DFT results

aqueous [Pt(C3H3O4)(H2O)3]⁺, square planar, singlet, ligand bound by 1 carboxyl O, protonated at carboxyl O; ligand, in any protonation state: malonate; ωB97M-V/SMD//B3LYP-D4 with 12 explicit outer waters; total intrinsic atomic orbital charge on the outer waters: 0.52 e
aqueous [Ca(C4H4O6)(OH)(H2O)5]⁻, pentagonal bipyramidal, singlet, ligand bound by 1 carboxyl O, protonated at alcohol O ×2; ligand, in any protonation state: L-tartrate; ωB97M-V/SMD//B3LYP-D4 with 12 explicit outer waters; total intrinsic atomic orbital charge on the outer waters: -0.30 e
aqueous [Cu(NH3)5(H2O)]³⁺, octahedral, triplet; ωB97M-V/SMD//B3LYP-D4 with 12 explicit outer waters; total intrinsic atomic orbital charge on the outer waters: 0.46 e
[BiBr(H2O)7]²⁺ dissolved in water, dodecahedral, S = 0; ωB97M-V/SMD//B3LYP-D4 with 12 explicit outer waters; total intrinsic atomic orbital charge on the outer waters: 0.51 e
[Hg(C3H2O4)2(H2O)2]²⁻ dianion in the aqueous phase, trigonal bipyramidal, singlet, ligand bound by 3 carboxyl O; ligand, in any protonation state: malonate; ωB97M-V/SMD//B3LYP-D4 with 12 explicit outer waters; total intrinsic atomic orbital charge on the outer waters: -0.46 e
[TeO(C3H2O4)(OH)4]²⁻ dianion in the aqueous phase, octahedral, singlet, ligand bound by 1 carboxyl O; ligand, in any protonation state: malonate; ωB97M-V/SMD//B3LYP-D4 with 12 explicit outer waters; total intrinsic atomic orbital charge on the outer waters: -0.55 e
aqueous-phase [WF3(OH)(H2O)2], octahedral structure, 2S + 1 = 3; ωB97M-V/SMD//B3LYP-D4 with 12 explicit outer waters; total intrinsic atomic orbital charge on the outer waters: 0.22 e
[WF2(OH)4]²⁻ dianion in the aqueous phase, octahedral structure, 2S + 1 = 3; ωB97M-V/SMD//B3LYP-D4 with 12 explicit outer waters; total intrinsic atomic orbital charge on the outer waters: -0.63 e
aqueous [MoO2(C7H4O3)(OH)(H2O)]⁻, octahedral, singlet, ligand bound by 1 carboxyl O and 1 phenolic O; ligand, in any protonation state: salicylate; ωB97M-V/SMD//B3LYP-D4 with 12 explicit outer waters; total intrinsic atomic orbital charge on the outer waters: -0.10 e
[V(NH3)(H2O)5]²⁺ dissolved in water, octahedral structure, 2S + 1 = 4; ωB97M-V/SMD//B3LYP-D4 with 12 explicit outer waters; total intrinsic atomic orbital charge on the outer waters: 0.57 e
aqueous [RuBr2(H2O)4]⁺, octahedral, doublet; ωB97M-V/SMD//B3LYP-D4 with 12 explicit outer waters; total intrinsic atomic orbital charge on the outer waters: 0.60 e
[Hg(SO4)(OH)(H2O)2]⁻(aq), seesaw, singlet, ligand bound by 1 sulfuryl O; ligand, in any protonation state: sulfate; ωB97M-V/SMD//B3LYP-D4 with 12 explicit outer waters; total intrinsic atomic orbital charge on the outer waters: -0.20 e